DFT results

| Crystal | System | Theory | Remark | Nuclear quadrupole coupling constant C_Q of ¹⁷O [MHz] |
|---|---|---|---|---|
| amorphous InGaZnO4 of low density (4.75 g/cm³) | O atom (bonded to 2 In, 1 Ga and 1 Zn at 1.85 to 2.37 Å), defect-free, quenched sample 5 | HSE06 on r2SCAN geometries | such values missed their lab check; a learned potential made the glass | -2.34 |